Computed values

formula & case & theory & remark & O 1s BE (vs. E$_{vac}$ of the adsorbate-free surface, one-point calibration to experiment) [eV] & oxygen 1s core-electron binding energy shift (ΔCEBE) from the same level in the substrate [eV] & initial-state term of ΔE$_B$(O 1s) relative to the substrate line [eV] & final-state (screening) contribution to the O 1s binding energy shift from the substrate line [eV] \\
\hline
clean ($\bar{1}$11) face of HfO$_2$ in the monoclinic phase & surface O atom (bonded to 2 Hf, and to Zr of the adsorbate; 0.1 Å above the adsorbate-free surface's top heavy atom) beside the adsorbed product of the step ZrCp(NMe2)3 → Zr(C5H5)(NMe2)2* + NMe2*, at a coverage of 0.76/nm² & r2SCAN ΔSCF on r2SCAN+rVV10 geometries & its lab check passed, but had no case like this; the product may have lower forms & 535.34 & -0.14 & -0.07 & -0.07 \\